Calculated properties

formula & space group & theory & hole mass (harmonic mean over directions) [m_e] \\
\hline
Cs2KMg2Te4Tl & Cm & N12 & 0.748 \\